Calculated properties

Within r2SCAN+rVV10, Br/Mo(110) with 1.2 Br atoms nm⁻² adsorbed on the originally clean surface (0.84 nm^2 surface supercell) (remark: from a provisional projection) is found to have a mean Br-Mo ICOHP for added Br bonded to 3 Mo of -1.92 eV and a ⟨ICOBI⟩(Br–Mo), added Br, CN_Mo = 3 of 0.31.